DFT results

LAK on r2SCAN geometries gives an In atom (bonded to 6 O; 3.09 Å from the defect) at interstitial H (charge +1; as a hydroxyl; nearest metals Zn at 2.3 Å, Zn at 2.4 Å, In at 2.6 Å, Zn at 2.7 Å and Ga at 2.9 Å) in amorphous InGaZnO4 of low density (4.75 g/cm³) (remark: such values missed their lab check, which had only other elements; a learned potential made the glass) a quadrupole coupling C_Q of ¹¹⁵In of 137 MHz.

ωB97M-V//r2SCAN+rVV10 predicts that CF4/α-cristobalite SiO2(101), surface groups: 2.4 OSiMe3 nm⁻² + 2.4 OH nm⁻² (intact molecule, surface coverage 0.61 nm^-2) (remark: not checked against measurements; one of several forms of this termination) has an adsorption energy (negative if bound) of -0.29 eV.

RPBE//rev-vdW-DF2 gives atomic H adsorbed on Ru(0001) precovered with 3.8 CO per nm² (1.59 nm² cell) (remark: the same calculation in rev-vdW-DF2 missed its lab check on clean surfaces; the clean surface's cell may differ in width) a change in adsorption energy from the clean surface (positive if weaker) of 0.08 eV.

harmonic transition-state theory on optB88-vdW//rev-vdW-DF2 gives the elementary step C2H5* + O* → C2H4* + OH* on Mo(321) (remark: the same calculation in rev-vdW-DF2 missed its lab check on barriers) a log10 of the forward rate constant in s⁻¹ (200 °C, per site at unit coverages) of -1.1, a log10 of the forward rate constant in s⁻¹ (300 °C, per site at unit coverages) of 1.3, a log10 of the forward rate constant in s⁻¹ (400 °C, per site at unit coverages) of 3.0 and a log10 of the backward rate constant in s⁻¹ (300 °C, per site at unit coverages) of 5.8.

ωB97M-V//r2SCAN+rVV10 gives the reaction N-H* + RuCpEt(CO)2 → N-RuEt(CO)2* + CpH (RuCpEt(CO)2 = dicarbonyl(cyclopentadienyl)(ethyl)ruthenium) on amorphous Si3N4 with 4.3 NH2 and 4.3 NH per nm² (1.16 nm² cell) (remark: not checked against measurements; its edge-sharing tetrahedra may be unusually reactive; one patch of a glass that a learned potential made; the slab has a lower form) a reaction energy (from the separated reactants to the adsorbed products) of 0.61 eV, a reaction energy (from the separated reactants to the separated products) of 1.38 eV and a desorption energy of the gaseous product of 0.77 eV.

DFT-PBEsol gives monoclinic Hf1 O2 (P21/c) (baddeleyite structure, a < b < c, β = 100°, (101)[010] shear, all other stress components relaxed) (remark: the same calculation in r2SCAN missed its lab check) an ideal shear strength (first peak of the true stress) of 13.0 GPa.

DFT-PBEsol predicts that the band of the scissor of SiH2 bonded to two Si (2 modes per cell) at the reacting site before the step H* + H* → H2(g) (with both atoms from the first of two neighbouring top atoms that aren't dimerised (SiH-H and SiH-H); each site atom also has an outer H) on H-covered Si(001)-2×1 (2.4 nm² cell) (remark: not checked against measurements) has an infrared intensity (per cell, field normal to the surface) of 20 km/mol.